Q: What does r²SCAN give for Nb3N2 [I4/mmm]?
A: The bulk modulus is 286 GPa.

Task: estimate the r²SCAN result for Na15Mg4Al7Sn4O30 [P1].
Answer: bulk modulus 72 GPa

Q: What does r²SCAN give for Cu2InGaO4 [P-3m1]?
A: The bulk modulus is 152 GPa.

Q: What does r²SCAN give for Sr2Ag(BO3)2 [C2/m]?
A: The bulk modulus is 80 GPa.

Task: estimate the r²SCAN result for Tm6YP3S6 [P-31m].
Answer: bulk modulus 65 GPa

Q: What does r2SCAN+U give for calcium molybdate [Ia-3d]?
A: The bulk modulus is 54 GPa.
As measured, CaMoO4 (I41/a) has a bulk modulus of 83 GPa.

Task: estimate the r²SCAN result for Sr3Nb6F20 [P-3m1].
Answer: bulk modulus 41 GPa

Q: What does r²SCAN give for Zr2Ti5Al13 [P4/mmm]?
A: The bulk modulus is 111 GPa.

Q: What does r2SCAN+rVV10 give for PbLa3Sb4Se4S8 [P1]?
A: The bulk modulus is 52 GPa.

Task: estimate the r²SCAN result for CuNbS3 [Pnma].
Answer: bulk modulus 23 GPa

Q: What does r2SCAN+rVV10 give for KHf2Se4 [Cmcm]?
A: The bulk modulus is 34 GPa.

Task: estimate the r²SCAN result for KCo2Al9 [P6/mmm].
Answer: bulk modulus 81 GPa